orthorhombic Ti$_{5}$ON$_{4}$ (Immm, #71)
functional: r2SCAN meta-GGA
elastic stiffness constant C$_{11}$: 501 GPa
elastic stiffness constant C$_{12}$: 128 GPa
elastic stiffness constant C$_{13}$: 208 GPa
elastic stiffness constant C$_{22}$: 597 GPa
elastic stiffness constant C$_{23}$: 129 GPa
elastic stiffness constant C$_{33}$: 492 GPa

hexagonal PbNb$_{3}$S$_{6}$ (P6$_{3}$/mcm, #193)
functional: r2SCAN meta-GGA
V/N: 22.0 Å^3/atom

orthorhombic Y$_{2}$Ag$_{3}$Zn (Fmmm, #69)
functional: r2SCAN meta-GGA
d$_{NN}$(Ag–Zn): 2.61 Å
d$_{NN}$(Y–Ag): 3.16 Å

rhombohedral Ba$_{3}$YRhO$_{6}$ (R$\bar{3}$c, #167)
functional: HSE06 hybrid DFT
calculated minimum direct energy gap: 3.93 eV
calculated band gap with SOC: 3.85 eV

Ca6N3H2Br (P-3m1)
functional: r2SCAN meta-GGA
number of 2p electrons per nitrogen atom in filled states: 4.9
occupied N 2p band centre relative to the VBM: -0.40 eV
number of 1s electrons per hydrogen atom in filled states: 1.6
occupied H 1s band centre relative to the VBM: -3.06 eV
number of 4p electrons per bromine atom in filled states: 5.7
occupied Br 4p band centre relative to the VBM: -3.90 eV

tetragonal ZrRu$_{3}$Al$_{2}$ (P4/mmm, #123)
functional: r2SCAN meta-GGA
elastic stiffness constant C$_{11}$: 353 GPa
elastic stiffness constant C$_{12}$: 128 GPa
elastic stiffness constant C$_{13}$: 129 GPa
elastic stiffness constant C$_{33}$: 379 GPa
elastic stiffness constant C$_{44}$: 75.7 GPa
elastic stiffness constant C$_{66}$: 105 GPa

Ti6AuSn (Pm-3)
functional: r2SCAN meta-GGA
heat of formation: -0.36 eV atom⁻¹

RbTlSnS3 (Cmcm)
functional: r2SCAN+rVV10
V/N: 28.6 Å^3/atom